DFT results

Task: estimate the GAM result for a neutral Nb monovacancy (V_Nb) in tetragonal Ta3Nb2 [I4/mmm, No. 139] (25-atom cell, Nb-rich) (remark: doubtful: it includes the strain energy of another functional's geometry).
Answer: E_form 4.75 eV

Task: estimate the HSE12s result for MnPdGa2 [P4/mmm].
Answer: electronic density of states near the Fermi level (within about 0.2 eV) 0.261 states/eV per atom, spin polarization near EF 7.66 % and largest atomic spin magnetic moment 3.816 μ_B

Task: estimate the DFT-HSE06 result for a Sc atom occupying a Ca lattice site (Sc_Ca) in orthorhombic Ca2Pd2Si [Fdd2, No. 43] (1 in 12).
Answer: substitution energy 0.38 eV

Q: What does PET-OMat-S (machine-learned potential) give for Cd3Hg2S2Te3 [R3m]?
A: The volume per atom is 32.4 Å3/atom.

Task: estimate the DFT-PBEsol result for a neutral Sn monovacancy (V_Sn) (site 2 of 2) in monoclinic MgPbSn4Se6 [P2/m, No. 10] (24-atom cell, from the pure elements).
Answer: E_form 0.83 eV

Q: What does DFT-HSE06 give for the (010) surface of MgAg5Ga6 [C2/m] (4.4 Å film)?
A: The computed E_gap is 0.00 eV.

Task: estimate the DFT-HSE06 result for orthorhombic Fr2GeP2 [Ibam, No. 72].
Answer: unit-cell parameter a 7.746 Å, b-axis lattice constant 14.62 Å and c lattice constant 6.424 Å

Task: estimate the DFT-HSE06 result for a neutral Mg monovacancy (V_Mg) (next to 4 Mg and 12 Zn) in monoclinic CaMg3Zn8 [Cm, No. 8] (36-atom cell).
Answer: electronic density of states near the Fermi level (within about 0.4 eV) 0.266 states/eV per atom

Q: What does DFT-r2SCAN give for an Al atom occupying a Cd lattice site (Al_Cd) (site 5 of 5) in triclinic Cd5Zn2Se3Te4 [P1, No. 1] (1 in 10)?
A: The computed maximum gap around the Fermi energy is 1.035 eV and the computed HOMO-LUMO gap is 0.000 eV.

Task: estimate the DFT-r2SCAN result for a tetragonal LaSnSe(100) slab [P4/nmm, No. 129] (12.5 Å film).
Answer: γ_surf 0.90 J m⁻²

Task: estimate the DFT-PBEsol result for the (010) surface of Ti6CoCu5 [Cmm2] (12.9 Å film).
Answer: electronic density of states near the Fermi level (within about 0.2 eV) 0.718 states/eV per atom

Q: What does WC give for a Pd atom occupying a Cu lattice site (Pd_Cu) in orthorhombic distrontium copper trioxide [Immm, No. 71] (1 in 5) (remark: doubtful: it includes the strain energy of another functional's geometry)?
A: The substitution energy is -0.06 eV.